DFT results

DFT-PBEsol run on TiMo(010) surface in Cmmm, orthorhombic, 11.7 Å thick film finished: work function = 4.2 eV
DFT (LDA) run on TaTi2Se6, P_Se center (next to 3 Ti) in a sheet, 5.56% P doping finished: work function = 5.4 eV